Computed values

Formula	Symmetry	Theory	Remark	Mixing energy relative to CdIn2Se4 and CdGa2Se4 in the I-4 structure [meV per atom]
CdInGaSe4	No. 82	HSE03	doubtful: it includes the strain energy of another functional's geometry	0.867